* CuAlTe2 in P3m1, -1% biaxial strain in the (0001) plane: LDA lowest optical-branch frequency at the BZ center (negative for an imaginary mode) 35.91 cm^-1